First-principles data

LaPN2 (C2/c) | r2SCAN | highest polar LO phonon frequency 1089 cm⁻¹
As2GeTe4 (R-3m) | r²SCAN+rVV10 (remark: has imaginary modes; without LO-TO splitting) | highest-frequency Γ mode without LO–TO splitting 197 cm⁻¹
MgRuSn4 (I4/mcm) | r²SCAN with spin–orbit coupling (remark: The undoped crystal's own electrons and holes change the coefficient by 10 μV/K or more up to 10²¹ per cm³ at 300 K, up to 10²¹ at 600 K and up to 10²¹ at 900 K, and the second set's often at heavier doping and lower temperature too. Those values, of which some even have their sign reversed, hang on the overlap, and on giving electrons and holes the same relaxation time. HSE06 gives these bands no gap) | Seebeck coefficient at zero doping and 300 K with 1/τ(E) ∝ DOS(E) 65 uV/K | Seebeck coefficient at zero doping and 600 K with 1/τ(E) ∝ DOS(E) 83 uV/K | Seebeck coefficient at zero doping and 900 K with 1/τ(E) ∝ DOS(E) 83 uV/K
ZnGeN2 (P21/c) | r2SCAN | frequency of the highest phonon mode 817 cm⁻¹ | highest long-wavelength LO phonon frequency ωLO 817 cm⁻¹ | centroid of the phonon DOS 408 cm⁻¹ | ΘD from the first moment of the phonon DOS 782 K | width of the widest forbidden frequency range between phonon bands 45 cm⁻¹ | ZPE 75.8 meV atom⁻¹
Al2Ge2O7 (P21/c), holes | HSE06 with spin–orbit coupling | absolute Seebeck coefficient S(T = 600 K) at doping level N = 1e+18 cm⁻³ 821 uV/K | absolute Seebeck coefficient S(T = 600 K) at doping level N = 1e+19 cm⁻³ 623 uV/K | absolute Seebeck coefficient S(T = 600 K) at doping level N = 1e+20 cm⁻³ 425 uV/K | absolute Seebeck coefficient S(T = 600 K) at doping level N = 1e+21 cm⁻³ 229 uV/K
K2AuAsS4 (P21/m) | r²SCAN+rVV10 | vibrational Helmholtz energy A_vib at 50 K 32 meV atom⁻¹ | vibrational Helmholtz energy A_vib at 100 K 26 meV atom⁻¹ | vibrational Helmholtz energy A_vib at 200 K 2 meV atom⁻¹ | vibrational Helmholtz energy A_vib at 298 K -32 meV atom⁻¹ | vibrational Helmholtz energy A_vib at 600 K -177 meV atom⁻¹ | vibrational Helmholtz energy A_vib at 1000 K -430 meV atom⁻¹
BaZr4(PO4)6 (R-3) | r2SCAN | centre of the most intense infrared absorption band 985 cm⁻¹ | intensity of the strongest IR band 11222 km/mol | sum of infrared (IR) band intensities 42197 km/mol | highest polar LO phonon frequency 1236 cm⁻¹
Ag2BaF2SrTe2 (P4mm) | HSE06 | clamped-ion dielectric permittivity ε(∞) 5.48 | refractive index (RI) 2.34 | optical birefringence 0.285 | sub-bandgap reflectance 0.161 | electronic polarisability 27.4 Å³ per formula unit